{"compound": "bare tetragonal W2N(001), of the β-Mo2N type", "system": "ordered monolayer of the carboxylic acid C9H18O2 (R-COOH → RCOO* + ½ H2, R = octyl), 5.46 molecules per nm², 1 per cell", "method": "rev-vdW-DF2", "remark": "this kind of calculation missed its lab check; such tilts were far too large", "cant angle of the chains from the surface normal [degrees]": 24}